Simulation summary

BeZn2Te3(100) slab in Imm2, 10.4 Å thick film / HSE12 / electron affinity 3.05 eV
BaSnCuSe3 in P21/m, (010) surface, 8.3 Å film / r2SCAN meta-GGA / electron affinity 3.42 eV
Cu2HgSiSSe3(010) slab in Cm, 4.0 Å thick film / DFT-LDA / electron affinity 4.36 eV
Ge2PtS2Te2, neutral Pt vacancy in a sheet, 35-atom cell / r2SCAN+D3(BJ)-ATM / electron affinity 5.37 eV
HfZrSnSe6 in R3, 2D sheet, 2 monolayers / optB88-vdW / electron affinity 5.91 eV
SrV2O6(110) slab in C2/m, 10.0 Å thick film / DFT-LDA (remark: doubtful: this method may have relaxed the cell to another structure than the given one) / electron affinity 4.39 eV
HfTiS4(100) slab in P21, 11.6 Å thick film / HSE06 hybrid DFT / electron affinity 5.29 eV
Al2Te3(010) slab in Cc, 6.3 Å thick film / HSE06 hybrid DFT / electron affinity 3.99 eV
BaLaS2F(100) slab in P4/nmm, 4.2 Å thick film / r2SCAN+SOC / electron affinity 2.99 eV
BaZnSe2 in Pnma, (001) surface, 22.8 Å film / r2SCAN meta-GGA / electron affinity 3.17 eV
ScBi3O6(010) slab in P21/c, 6.2 Å thick film / DFT-LDA / electron affinity 3.60 eV
RaWF6(11-20) slab in R-3m, 11.4 Å thick film / r2SCAN+SOC / electron affinity 3.57 eV
AgZnGaTe3(010) slab in Cm, 8.7 Å thick film / HSE06 hybrid DFT / electron affinity 3.45 eV
PtSe2Br2, 2D sheet / r2SCAN meta-GGA / electron affinity 5.39 eV
YAgS2(11-20) slab in P3m1, 4.0 Å thick film / r2SCAN meta-GGA / electron affinity 3.11 eV
HfGeO4(100) slab in P-421m, 6.9 Å thick film / HSE06 hybrid DFT / electron affinity 3.70 eV
Si2CSn in Fmm2, (100) surface, 9.2 Å film / r2SCAN+SOC / electron affinity 4.19 eV
Cs2KRhCl6 in Fm-3m, (110) surface, 7.4 Å film / HISS+SOC / electron affinity 2.90 eV
KAgSe(100) slab in P4/nmm, 13.3 Å thick film / HSEsol / electron affinity 2.78 eV
HfSe2 in R-3m, 2D sheet, 2 monolayers / rVV10 / electron affinity 5.15 eV
RbAu2AsS4(100) slab in I222, 9.3 Å thick film / TPSS / electron affinity 4.05 eV
NaH2I in P21/m, 2D sheet, 2 monolayers / rev-vdW-DF2 / electron affinity 1.63 eV
CsAg3Se2(100) slab in C2/m, 15.2 Å thick film / r2SCAN meta-GGA / electron affinity 3.45 eV
rhombohedral CrCl3, 2D sheet, 1 ML / DFT-LDA / electron affinity 5.11 eV